DFT results

formula	symmetry	system	theory	theoretical max. energy gap near EF [eV]	theoretical HOMO-LUMO gap [eV]
NaAu3HfTe4	P-43m, No. 215	-	GAM	0.562	0.562
Sr2Bi2O5	P2_1/m, No. 11	Zr_{Bi} (site 1 of 2), 1/8 substitution	SOGGA	2.321	0.000